fivefold site on the (100) surface of ScF3, reaction ScI2* + F* + HI(g) → ScI3* + HF(g) at a top Sc atom (originally bonded to 5 F), surface unit cell of 1.62 nm²
functional: r2SCAN+rVV10
remark: not checked against measurements; a state may be metastable
ΔE of ligand uptake: 1.31 eV

amorphous SiO2 with 1.4 free OH groups per square nanometre, reaction Si* + Hhfac(g) → Si(hfac)* + H* (on O) at a top Si atom (originally bonded to 4 O), surface unit cell of 1.45 nm²
functional: RPBE//r2SCAN+rVV10
remark: not checked against measurements; a state may be metastable; one patch of a glass that a learned potential made; the site is in a strained three-membered ring; the surface is metastable, as it has a lower form
ΔE of ligand uptake: -0.05 eV

a-Al2O3 with 7.2 F/nm², reaction Al(NMe2)2* + F* + HNMe2(g) → Al(NMe2)3* + HF(g) at a top Al atom (originally bonded to 2 O and 2 F), surface unit cell of 1.11 nm²
functional: r2SCAN+rVV10
remark: not checked against measurements; a state may be metastable; one patch of a glass that a learned potential made; the surface is metastable, as it has a lower form
ΔE of ligand uptake: 1.10 eV

β-ZrF4(-111), reaction Zr* + TMEDA(g) → Zr(TMEDA)* (TMEDA = tetramethylethylenediamine) at a top Zr atom (originally bonded to 6 F), 1.80 nm² cell
functional: ωB97M-V//r2SCAN+rVV10
remark: not checked against measurements
ΔE of ligand uptake: -1.82 eV

fluorinated monoclinic ZrO2(-111), with 18.0 F per nm², reaction Zr(OCH3)2* + F* + Si(CH3)3(OCH3)(g) → Zr(OCH3)3* + SiF(CH3)3(g) at a top Zr atom (originally bonded to already come out onto the surface, 6.4 Å from its site, and has 6 F), in a rebuilt form of the surface, 1.33 nm² cell
functional: rev-vdW-DF2//r2SCAN+rVV10
remark: not checked against measurements; includes a rearrangement of the surface; the surface has many rebuilt forms, and lower ones may exist; the surface is metastable, as it has a lower form
ΔE of ligand uptake: -0.29 eV

(001) facet of CuCl2, reaction Cu* + Cl* + Hacac(g) → Cu(acac)* + HCl(g) at a top Cu atom (originally bonded to 4 Cl), surface unit cell of 1.67 nm²
functional: RPBE//r2SCAN+rVV10
remark: not checked against measurements; a lower magnetic state may exist; its electronic state is in doubt
ΔE of ligand uptake: 1.20 eV

amorphous-phase AlF3, reaction Al(Me2amd)2* + F* + H(Me2amd)(g) → Al(Me2amd)3* + HF(g) (Me2amd = N,N'-dimethylacetamidinate) at a top Al atom (originally bonded to 5 F), surface unit cell of 1.39 nm²
functional: HSE06-D3(BJ)//r2SCAN+rVV10
remark: not checked against measurements; a state may be metastable; one site of one small amorphous model
ΔE of ligand uptake: 1.31 eV

amorphous HfF4, reaction HfCl* + F* + HCl(g) → HfCl2* + HF(g) at a top Hf atom (originally bonded to 6 F), 1.39 nm² cell
functional: ωB97M-V//r2SCAN+rVV10
remark: not checked against measurements; one site of one small amorphous model
ΔE of ligand uptake: 0.23 eV

fluorinated rutile SnO2(110) (9.3 F/nm²), reaction SnCl3* + F* + SiCl4(g) → SnCl4* + SiFCl3(g) at a top Sn atom (originally bonded to 5 O and 1 F), surface unit cell of 1.29 nm²
functional: r2SCAN+rVV10
remark: not checked against measurements; a state may be metastable; sensitive to the slab's thickness; the last uptake includes an O atom's return to its site
ΔE of ligand uptake: 0.18 eV

(100) facet of HfF4, reaction Hf(HCOO)3* + F* + HCOOH(g) → Hf(HCOO)4* + HF(g) at a top Hf atom (originally bonded to 6 F), surface unit cell of 1.52 nm²
functional: r2SCAN+rVV10
remark: not checked against measurements; a state may be metastable
ΔE of ligand uptake: 0.64 eV

clean MgO(100) surface, reaction Mg(CH3COO)* + CH3COOH(g) → Mg(CH3COO)2* + H* (on O) at a top Mg atom (originally bonded to 5 O), surface unit cell of 1.41 nm²
functional: r2SCAN+rVV10
remark: not checked against measurements; a state may be metastable
ΔE of ligand uptake: -0.97 eV

amorphous AlOF, reaction Al* + F* + Al(CH3)3(g) → Al(CH3)* + AlF(CH3)2(g) at a top Al atom (originally bonded to 4 F and 2 O), in a rebuilt form of the surface, 1.39 nm² cell
functional: rev-vdW-DF2//r2SCAN+rVV10
remark: not checked against measurements; one site of one small amorphous model
ΔE of ligand uptake: -0.01 eV

fluorinated (010)-oriented beta-phase Ga2O3, fluorine areal density 11.6×10¹⁴ cm⁻², reaction GaCl* + F* + SiCl4(g) → GaCl2* + SiFCl3(g) at a top Ga atom (originally bonded to 3 F and 2 O), surface unit cell of 1.37 nm²
functional: RPBE//r2SCAN+rVV10
remark: not checked against measurements; a state may be metastable; the surface is metastable, as it has a lower form
ΔE of ligand uptake: -0.37 eV

bare bixbyite In2O3(111), reaction In(Me2amd)2* + H(Me2amd)(g) → In(Me2amd)3* + H* (on O) (Me2amd = N,N'-dimethylacetamidinate) at a top In atom (originally bonded to 5 O), 1.78 nm² cell
functional: HSE06-D3(BJ)//r2SCAN+rVV10
remark: not checked against measurements; a state may be metastable
ΔE of ligand uptake: -1.38 eV

clean Y2O3(111), bixbyite (D5_3) structure, reaction Y* + Hacnac(g) → Y(acnac)* + H* (on O) (acnac = 4-iminopent-2-en-2-olate) at a top Y atom (originally bonded to 5 O), surface unit cell of 1.94 nm²
functional: rev-vdW-DF2//r2SCAN+rVV10
remark: not checked against measurements; a state may be metastable
ΔE of ligand uptake: -2.01 eV

(001) facet of SnF4, reaction Sn(CH3)2* + F* + Al(CH3)3(g) → Sn(CH3)3* + AlF(CH3)2(g) at a top Sn atom (originally bonded to 6 F), surface unit cell of 1.65 nm²
functional: r2SCAN+rVV10
remark: not checked against measurements; a state may be metastable
ΔE of ligand uptake: -0.14 eV